r²SCAN+rVV10 predicts that Co₂₀TaSe₄₂ (R3̄) has a magnetic moment of 0.00 μB per atom.
r²SCAN+rVV10 gives RbNaCa₂I₆ (P3̄1m) a magnetic moment of 0.00 μB per atom.
r²SCAN gives CsAuSn15Te15 (P1) a magnetic moment of 0.00 μB per atom.
r²SCAN predicts that Na₈La₁₀N₂S₁₇ (Cm) has a magnetic moment of 0.00 μB per atom.
r²SCAN gives Zr₃As (P4/nmm) a magnetic moment of 0.00 μB per atom.
r²SCAN predicts that K₄Bi₃SbO₁₂ (R3̄) has a magnetic moment of 0.00 μB per atom.
r²SCAN+rVV10 gives YAcGaN₃ (C2/c) a magnetic moment of 0.00 μB per atom.
r²SCAN gives Be₄WN₄ (R3m) a magnetic moment of 0.00 μB per atom.